{"compound": "B2 RuZr", "space_group": "No. 221", "system": "at 2 GPa", "method": "DFT (r2SCAN)", "calculated band-gap energy [eV]": 0.00}